Computed values

When a neutral native Al interstitial in cubic VAl12 (space group Im-3, No. 204) (52-site supercell, μ_Al at the Al-rich limit) is calculated with DFT-LDA (remark: doubtful: it includes the strain energy of another functional's geometry), the ΔEf is 1.18 eV.